Simulation summary

When a (0001)-oriented Rh3Ru surface [P6_3/mmc] (8.6 Å film) is calculated with HISS (remark: doubtful: it includes the strain energy of another functional's geometry), the E_surf is 2.33 J/m².